Computed values

## AlI2_ads → AlI_ads + I_ads on aluminum-terminated NiAl(100)
rev-vdW-DF2 results
aluminum-iodine distance in the activated complex (bond being broken): 2.92 Å
TS imaginary mode frequency with a frozen slab (absolute value): 9 cm^-1
Bader charge on the adsorbate in the transition state (net): -0.86 e
ZPE difference between transition state and initial state: 0.01 eV

## BN in F-43m, No. 216, primary N recoil, 184-atom simulation box at 0 K, individual trajectory at recoil energy 56.3 eV, 4 bonded B neighbours, impulse along [0.32 -0.48 1] at 26° to the direction towards one of them, N atom 4.4 Å forward along the recoil axis and 0.6 Å off it
PBEsol on r²SCAN geometries results
remark: not checked against measurements
maximum potential energy along the trajectory relative to the perfect crystal: 44.36 eV